Computed values

formula; symmetry; system; functional; remark; result; lab value
HgMg12O36Zn23; No. 8; -; r2SCANh; -; E_form -2.0 eV/atom; -
Al5HfTi2; No. 139; (101) slab; r2SCAN; -; E_surf 1.9 J m⁻²; -
Ag2Cd3; No. 12; -; r2SCAN; -; "rigidity modulus 19 GPa; elastic modulus 54 GPa"; -
Cs2Te3; No. 36; -; HSE06; -; "calculated smallest direct gap 1.35 eV; calculated band-gap energy (incl. SOC) 1.21 eV; density ρ 4.53 g/cm3; formation energy with respect to competing phases -24 meV per atom"; -
BC3Si28; No. 217; -; B3LYP; -; E_form 0.2 eV/atom; -
α-nickel(II) sulfide; -; H at an interstitial site (H_{i}); r2SCAN; -; "H binding energy (one added atom) -1.45 eV; change in cell volume induced by one extra hydrogen atom 5.6 Å3; change in total magnetization of the cell upon insertion of one H atom 1 μB"; -
defect chalcopyrite magnesium gallium selenide; -; -; r2SCAN+rVV10; -; E_form -0.9 eV/atom; -
GeSc2Te4; No. 227; -; DD-RSH-CAM with spin-orbit coupling; -; calculated DD-RSH-CAM minimum direct gap minus fundamental gap 0.08 eV; -
tetragonal spinel cobalt manganite; -; -; r2SCAN+U; the magnetic order is undecided; net magnetization 0.0 μB/atom; CoMn2O4 (spinel): saturation moment per atom 0.014 μB (4 K)
CeHf2N4; Pnma; -; r2SCAN+rVV10; -; calculated smallest direct gap 0.35 eV; -
VCoAl; Cmcm; (001) surface, no spin; PBEsol; -; electron work function 4.8 eV; -
GeSiSe3; C2/m; -; HSE06+D3; -; E_form -0.4 eV/atom; -
K3NdO8P2; No. 11; -; DD-r2SCANH; 4f levels left out; DD-r²SCANH Eg(min. direct) − Eg(fundamental) 0.04 eV; -
spinel MgSc2Te4; -; -; r2SCAN; -; cell volume per atom 32 Å3/atom; -
ReSb2Sc6; No. 189; (11-21) slab; r2SCAN+rVV10; -; E_surf 1.5 J m⁻²; -
Fe15Ir; Pm-3m; interstitial Mg; r2SCAN; with one Fe atom pushed out of its site, with the framework broken; Mg binding energy (one added atom) -5.30 eV; -
ScHf3Si4; Pm; -; r2SCAN; -; E_form -0.9 eV/atom; -
Bi2O2Te; I4/mmm; -; r2SCAN+rVV10; -; "density ρ 9.54 g/cm3; formation energy with respect to competing phases -30 meV per atom; atomization energy per atom 3.64 eV/atom"; -
As2Pd2Sr; No. 139; -; r2SCAN+rVV10; -; E_form -0.8 eV/atom; -
NaSbSe2; No. 166; -; DD-r2SCANH with spin-orbit coupling; -; DD-r²SCANH Eg(min. direct) − Eg(fundamental) 0.18 eV; -
Hf2LiN3; No. 71; -; r2SCAN; -; calculated bandgap energy 1.0 eV; -
Ba8Ta7MoO16N8; P4mm; -; r2SCAN; -; E_form -2.5 eV/atom; -
AgCu2PS4; No. 31; -; r2SCAN; -; "density ρ 4.45 g/cm3; formation energy with respect to competing phases -2 meV per atom; atomization energy per atom 3.56 eV/atom"; -
Ni3Sc2Ti; No. 71; -; r2SCAN; -; compression modulus 123 GPa; -